{"compound": "Ta(CH3O)(NH2)(ads) on nitrogen-terminated ε-TaN(10-11)", "method": "rev-vdW-DF2", "shortest Ta-N distance (adsorbate Ta, surface N) [Å]": 2.00, "nearest-neighbour distance from adsorbate Ta to surface Ta [Å]": 2.81, "shortest N-Ta distance (adsorbate N, surface Ta) [Å]": 2.18, "intra-adsorbate C–H bond length [Å]": 1.10, "intra-adsorbate Ta–O bond length [Å]": 1.89, "intra-adsorbate C–O bond length [Å]": 1.40}